Calculated properties

orthorhombic MgSn₃Zn₂O₆ [Pmm2, no. 25], Mgᵢ⁰ center, pure-element reservoirs, 24-atom supercell by r2SCAN+D3(BJ) -> energy of formation -0.20 eV
tetragonal MnAu₇ [I4/mmm, no. 139], Mn_{Au}⁰ center (site 2 of 3), 32-atom supercell, Au-rich conditions by BLYP (remark: doubtful: it includes the strain energy of another functional's geometry) -> energy of formation -1.65 eV
Nb2Ru [P-3m1], neutral Nb vacancy (next to 3 Nb and 5 Ru), 54-atom cell, Ru-rich by AM05 (remark: doubtful: it includes the strain energy of another functional's geometry) -> energy of formation 3.12 eV
orthorhombic Ba₂Ag₄Ga₃Al [C222, no. 21], V_{Ag}⁰ center (site 1 of 3), pure-element reservoirs, 30-atom supercell by DFT-r2SCAN -> energy of formation 0.78 eV
trigonal LiCaGaF₆ [P312, no. 149], Oᵢ⁰ center, pure-element reservoirs, 27-atom supercell by LAK (remark: doubtful: it includes the strain energy of another functional's geometry) -> energy of formation 2.59 eV
monoclinic Cd₅Zn₃Se₈ [Cm, no. 8], V_{Se}⁰ center (site 8 of 8), pure-element reservoirs, 32-atom supercell by r2SCAN+SOC (remark: doubtful: it includes the strain energy of another functional's geometry) -> energy of formation 3.01 eV
cubic Ti₆Al₂O [Fm3̄m, no. 225], V_{Al}⁰ center, pure-element reservoirs, 36-atom supercell by DFT-PBEsol -> energy of formation 4.15 eV
rhombohedral Hf₂Zr₅C₇ [R3̄m, no. 166], V_{Hf}⁰ center, pure-element reservoirs, 42-atom supercell by r2SCAN+SOC (remark: doubtful: it includes the strain energy of another functional's geometry) -> energy of formation 9.86 eV
Fe6AlGe [P-6m2], neutral Ge-on-Fe antisite (site 2 of 2), 24-atom cell, from the pure elements by DFT-HSE06 (remark: doubtful: it includes the strain energy of another functional's geometry) -> energy of formation 0.52 eV
Ag4Zn3 [Cmmm], neutral Zn vacancy, 28-atom cell, Zn-rich by r2SCAN+D4 (remark: doubtful) -> energy of formation 0.53 eV
tetragonal La₂IrRhP₂O₂ [P4̄m2, no. 115], V_{O}⁰ center (site 1 of 2), pure-element reservoirs, 32-atom supercell by DFT-HSE06 (remark: doubtful: it includes the strain energy of another functional's geometry) -> energy of formation 5.40 eV
tetragonal LiSr₂AgO₄ [P4/mmm, no. 123], V_{Li}⁰ center, pure-element reservoirs, 32-atom supercell by DFT-r2SCAN -> energy of formation 4.14 eV